## BeHg₂Zn₂Se₅ in No. 119
GGA-PBEsol results
effective mass of electrons: 0.05 m0

## CsRb₄I₂Cl₃ in No. 71
r²SCAN results
effective mass of electrons: 0.41 m0

## NaPtPS₂O₂ in No. 46
r²SCAN results
remark: doubtful
effective mass of electrons: 1.72 m0

## Ca2CdI2Br4 in C2/m
rVV10 results
effective mass of electrons: 0.35 m0

## Al3Ga2PAs4 in Imm2
HSE results
remark: doubtful
effective mass of electrons: 0.34 m0

## AgInS₂O₈ in No. 12
GGA-PBEsol results
effective mass of electrons: 0.50 m0

## Tl₄H₂SeSBr₂ in No. 6
r²SCAN results
effective mass of electrons: 0.32 m0

## LiScSTe in P3m1
r²SCAN results
effective mass of electrons: 1.38 m0